Computed values

* CsRbSn2O3 in R-3m: HSE06 computed bandgap energy 1.8 eV